Formula & Space group & Functional & Result \\
\hline
CaLaMg2Au4 & R-3m & r²SCAN & Ca 3d partial density of states at the Fermi level per eV per Ca atom 0.45; La 5d partial density of states at the Fermi level per eV per La atom 1.15; La 4f partial density of states at the Fermi level per eV per La atom 0.12; Au 5d partial density of states at the Fermi level per eV per Au atom 0.049 \\
VWFe2 & P4/mmm & r²SCAN & V 3d partial density of states at the Fermi level per eV per V atom 0.80; W 5d partial density of states at the Fermi level per eV per W atom 0.82; Fe 3d partial density of states at the Fermi level per eV per Fe atom 0.61 \\
CuGe2Te4 & P-42m & r²SCAN+rVV10 & Cu 3d partial density of states at the Fermi level per eV per Cu atom 0.13; Ge 4s partial density of states at the Fermi level per eV per Ge atom 0.27; Ge 4p partial density of states at the Fermi level per eV per Ge atom 0.17; Te 5s partial density of states at the Fermi level per eV per Te atom 0.026; Te 5p partial density of states at the Fermi level per eV per Te atom 0.41 \\
AgZn6Ga & R-3 & r²SCAN & Ag 4d partial density of states at the Fermi level per eV per Ag atom 0.041; Zn 3d partial density of states at the Fermi level per eV per Zn atom 0.008; Ga 4s partial density of states at the Fermi level per eV per Ga atom 0.072; Ga 4p partial density of states at the Fermi level per eV per Ga atom 0.42 \\
La2Rh4SnAs3 & P-4m2 & r²SCAN & La 5d partial density of states at the Fermi level per eV per La atom 0.74; La 4f partial density of states at the Fermi level per eV per La atom 0.11; Rh 4d partial density of states at the Fermi level per eV per Rh atom 0.84; Sn 5s partial density of states at the Fermi level per eV per Sn atom 0.10; Sn 5p partial density of states at the Fermi level per eV per Sn atom 0.39; As 4s partial density of states at the Fermi level per eV per As atom 0.045 \\
Sr4GaAl3 & Pmm2 & r²SCAN & Sr 4d partial density of states at the Fermi level per eV per Sr atom 0.56; Ga 4s partial density of states at the Fermi level per eV per Ga atom 0.018; Ga 4p partial density of states at the Fermi level per eV per Ga atom 0.86; Al 3p partial density of states at the Fermi level per eV per Al atom 0.85 \\
MgMoB4 & Immm & r²SCAN & Mo 4d partial density of states at the Fermi level per eV per Mo atom 0.85; B 2p partial density of states at the Fermi level per eV per B atom 0.10 \\
ordered HgSe0.5S0.5 & P-4m2 & r²SCAN+rVV10 & Hg 5d partial density of states at the Fermi level per eV per Hg atom 0.002; Se 4p partial density of states at the Fermi level per eV per Se atom 0.011; S 3p partial density of states at the Fermi level per eV per S atom 0.008 \\
Eu2AgTe4 & P-4m2 & r²SCAN+rVV10 & Ag 4d partial density of states at the Fermi level per eV per Ag atom 0.059; Eu 5d partial density of states at the Fermi level per eV per Eu atom 0.081; Eu 4f partial density of states at the Fermi level per eV per Eu atom 2.02; Te 5s partial density of states at the Fermi level per eV per Te atom 0.014; Te 5p partial density of states at the Fermi level per eV per Te atom 0.29 \\
HfZrNiSi2 & C2/m & r²SCAN & Hf 5d partial density of states at the Fermi level per eV per Hf atom 0.97; Zr 4d partial density of states at the Fermi level per eV per Zr atom 0.93; Ni 3d partial density of states at the Fermi level per eV per Ni atom 0.54; Si 3p partial density of states at the Fermi level per eV per Si atom 0.16 \\
TiPt12Ga3 & P4/mmm & r²SCAN & Ti 3d partial density of states at the Fermi level per eV per Ti atom 0.28; Pt 5d partial density of states at the Fermi level per eV per Pt atom 0.71; Ga 4s partial density of states at the Fermi level per eV per Ga atom 0.050; Ga 4p partial density of states at the Fermi level per eV per Ga atom 0.071 \\
Ti5Re4Rh & P4/mmm & r²SCAN & Ti 3d partial density of states at the Fermi level per eV per Ti atom 0.37; Re 5d partial density of states at the Fermi level per eV per Re atom 0.54; Rh 4d partial density of states at the Fermi level per eV per Rh atom 0.26 \\
Sr2Mg6Ge3 & P-62m & r²SCAN & Sr 4d partial density of states at the Fermi level per eV per Sr atom 0.50; Ge 4s partial density of states at the Fermi level per eV per Ge atom 0.013; Ge 4p partial density of states at the Fermi level per eV per Ge atom 0.32 \\
Sr2Mg12Sn7 & P-6 & r²SCAN & Sr 4d partial density of states at the Fermi level per eV per Sr atom 0.099; Sn 5s partial density of states at the Fermi level per eV per Sn atom 0.008; Sn 5p partial density of states at the Fermi level per eV per Sn atom 0.26 \\
Pt2RhAl & Cmmm & r²SCAN & Pt 5d partial density of states at the Fermi level per eV per Pt atom 0.55; Rh 4d partial density of states at the Fermi level per eV per Rh atom 1.19; Al 3p partial density of states at the Fermi level per eV per Al atom 0.091 \\
Ti5Pd4Pt & P4/mmm & r²SCAN & Ti 3d partial density of states at the Fermi level per eV per Ti atom 1.08; Pd 4d partial density of states at the Fermi level per eV per Pd atom 0.23; Pt 5d partial density of states at the Fermi level per eV per Pt atom 0.25 \\
Y7Rh2S2 & Imm2 & r²SCAN & Y 4d partial density of states at the Fermi level per eV per Y atom 0.68; Rh 4d partial density of states at the Fermi level per eV per Rh atom 0.21; S 3p partial density of states at the Fermi level per eV per S atom 0.028 \\
Zr2MnAl & P4/mmm & r²SCAN & Zr 4d partial density of states at the Fermi level per eV per Zr atom 0.66; Mn 3d partial density of states at the Fermi level per eV per Mn atom 0.37; Al 3p partial density of states at the Fermi level per eV per Al atom 0.20 \\
ordered Ba0.5Sr0.5PdAs2 & Amm2 & r²SCAN & Ba 5d partial density of states at the Fermi level per eV per Ba atom 0.17; Sr 4d partial density of states at the Fermi level per eV per Sr atom 0.14; Pd 4d partial density of states at the Fermi level per eV per Pd atom 0.25; As 4s partial density of states at the Fermi level per eV per As atom 0.026; As 4p partial density of states at the Fermi level per eV per As atom 0.34 \\
Mn2AlO6 & P-31m & r²SCAN+U & Mn 3d partial density of states at the Fermi level per eV per Mn atom 0.33; Al 3p partial density of states at the Fermi level per eV per Al atom 0.007; O 2p partial density of states at the Fermi level per eV per O atom 0.89 \\
HoFe5P3 & Pnma & r²SCAN & Ho 5d partial density of states at the Fermi level per eV per Ho atom 0.28; Fe 3d partial density of states at the Fermi level per eV per Fe atom 0.63; P 3p partial density of states at the Fermi level per eV per P atom 0.14 \\
Sr2Mg5Al5 & Pmmm & r²SCAN & Sr 4d partial density of states at the Fermi level per eV per Sr atom 0.43; Al 3p partial density of states at the Fermi level per eV per Al atom 0.40 \\
CoPtAsO6 & P-31c & r²SCAN+U & Co 3d partial density of states at the Fermi level per eV per Co atom 0.39; Pt 5d partial density of states at the Fermi level per eV per Pt atom 0.70; As 4s partial density of states at the Fermi level per eV per As atom 0.007; As 4p partial density of states at the Fermi level per eV per As atom 0.013; O 2p partial density of states at the Fermi level per eV per O atom 0.33 \\
La7Pt5 & C2/m & r²SCAN & La 5d partial density of states at the Fermi level per eV per La atom 0.87; La 4f partial density of states at the Fermi level per eV per La atom 0.099; Pt 5d partial density of states at the Fermi level per eV per Pt atom 0.078 \\